AM05 predicts that In on the Mg site in Mg1 Mo1 Pt6 (space group P4/mmm) (substituted fraction x = 1/4) has an average DOS within approximately ±0.4 eV of the Fermi level of 0.714 states/eV per atom.
PBEsol gives the (001) face of Hf2 Mg1 S4 (space group C2/m) (11.0 Å thick) (remark: doubtful) an average DOS within approximately ±0.2 eV of the Fermi level of 0.396 states/eV per atom.
rVV10 gives H3 I1 Li1 N1 (space group P21) a calculated widest gap in the density of states around EF of 3.791 eV and a calculated gap between the highest occupied and lowest unoccupied levels of 3.791 eV.
r²SCAN predicts that a neutral missing Cu atom in Cu1 O5 Ti2 (space group C2/c) (supercell of 32 atoms) has a mean outward NN displacement Δr around the defect of 0.140 Å and a maximum host-atom displacement of 0.270 Å.
mBEEF predicts that the (010) face of Ag4 Pd1 Sn1 (space group C2/m) (8.5 Å thick) has an average DOS within approximately ±0.2 eV of the Fermi level of 0.297 states/eV per atom.
PBEsol predicts that GdNbO4 (space group P2/c) has a length of lattice vector a of 5.136 Å, a unit-cell edge length b of 5.456 Å, a lattice parameter c of 5.329 Å, a density of 7.029 g/cm^3, an average nearest-neighbour interatomic distance of 1.973 Å and a lattice parameter β (conventional cell) of 96.36 degrees.
PBEsol predicts that the (010) face of Mg1 S2 Zn1 (space group Pmc21) (13.5 Å thick) has a surface energy γ of 0.58 J/m2.
HSE06 gives Ba1 Ga2 Ir1 Pt1 (space group P4/nmm) an average DOS within approximately ±0.2 eV of the Fermi level of 0.351 states/eV per atom.
HSE06 gives a neutral missing Ti atom (next to 4 Ge and 6 Si) in Ge2 Si6 Ta1 Ti3 (space group C222) (supercell of 48 atoms) an average DOS within approximately ±0.4 eV of the Fermi level of 0.231 states/eV per atom.
r²SCAN gives Ru on the Fe site in Fe4 Mn1 Sc1 (space group F-43m) (substituted fraction x = 1/16) a substitutional energy of -0.52 eV.
evGW0@PBEsol gives Be on the Zn site in wurtzite zinc sulphide (space group P63mc) (substituted fraction x = 1/18) a calculated widest gap in the density of states around EF of 3.472 eV and a calculated gap between the highest occupied and lowest unoccupied levels of 3.472 eV. Experiment gives undoped ZnS (2H, P63mc) a band gap of 3.91 eV (2 K, gap at Gamma).
PBEsol gives InAlGa4PAs5 (space group Cm) a harmonic average of the effective mass of holes over crystal directions of 0.104 m_0 and an E_mix (ref. InAl5PAs5 and InGa5PAs5, both Cm) of 0.092 meV atom⁻¹.
mBEEF predicts that the (110) face of Al2 Mo1 W1 (space group P4mm) (6.8 Å thick) (remark: doubtful: it includes the strain energy of another functional's geometry) has a surface energy γ of 2.00 J/m2.
HSE06 predicts that Al on the Fe site in Fe1 V3 (space group Pm-3n) (substituted fraction x = 1/8) has an average DOS within approximately ±0.4 eV of the Fermi level of 0.518 states/eV per atom.
PET-OMAD-S (machine-learned potential) gives Mo4 Nb1 W2 (space group I4mm) a ΔEf of -0.03 eV/atom.
r²SCAN gives Nb on the Ta site (site 1 of 2) in C4 Mo1 Ta2 W1 (space group P3m1) (substituted fraction x = 1/8) a length of lattice vector a of 2.973 Å, a lattice parameter c of 11.40 Å, an average bond length at the dopant site (6 nearest neighbors) of 2.269 Å and a volume change per atom of 0.029 %.